## HfKLiTe3 (P21/m, no. 11)
r2SCAN+rVV10 results
nearest neighbours (Li–Te): 2.70 Å
nearest neighbours (Hf–Te): 2.80 Å
nearest neighbours (K–Te): 3.49 Å

## AsI5Sr4 (C2/m, no. 12)
r2SCAN+rVV10 results
nearest neighbours (Sr–As): 3.07 Å
nearest neighbours (Sr–I): 3.25 Å

## Zr4SiSb7 (Pm)
r²SCAN results
nearest neighbours (Si–Sb): 2.75 Å
nearest neighbours (Zr–Si): 2.84 Å
nearest neighbours (Sb–Sb): 2.91 Å
nearest neighbours (Zr–Sb): 2.93 Å

## Cu16MgY2 (R3m, no. 160)
r²SCAN results
nearest neighbours (Cu–Cu): 2.44 Å
nearest neighbours (Mg–Cu): 2.49 Å
nearest neighbours (Y–Cu): 2.92 Å

## Bi3TeSe3 (P21/m)
r2SCAN+rVV10 results
nearest neighbours (Bi–Se): 2.80 Å
nearest neighbours (Bi–Te): 3.18 Å

## Hf3SnTi2 (Cmmm, no. 65)
r²SCAN results
nearest neighbours (Hf–Sn): 2.98 Å
nearest neighbours (Hf–Ti): 2.98 Å

## HfCoGe (P-62m)
r²SCAN results
nearest neighbours (Co–Ge): 2.46 Å
nearest neighbours (Hf–Co): 2.64 Å

## Br8RbTaTl2 (P2/m, no. 10)
r2SCAN+rVV10 results
nearest neighbours (Ta–Br): 2.49 Å
nearest neighbours (Tl–Br): 3.04 Å
nearest neighbours (Rb–Br): 3.51 Å

## Ce3Ge4Li4 (Immm, no. 71)
r²SCAN results
nearest neighbours (Ge–Ge): 2.52 Å
nearest neighbours (Li–Li): 2.61 Å
nearest neighbours (Li–Ge): 2.66 Å
nearest neighbours (Ce–Ge): 3.12 Å
nearest neighbours (Li–Ce): 3.13 Å

## In6LaY2 (P6/mmm, no. 191)
r²SCAN results
nearest neighbours (In–In): 2.82 Å
nearest neighbours (Y–In): 3.40 Å
nearest neighbours (La–In): 3.43 Å

## Cu3NbO16P4 (Pm, no. 6)
r²SCAN results
nearest neighbours (P–O): 1.48 Å
nearest neighbours (Cu–O): 1.84 Å
nearest neighbours (Nb–O): 1.86 Å

## Pu2Rb2S6Ti (C2/m, no. 12)
r2SCAN+rVV10 results
nearest neighbours (Ti–S): 2.48 Å
nearest neighbours (Pu–S): 2.76 Å
nearest neighbours (Rb–S): 3.27 Å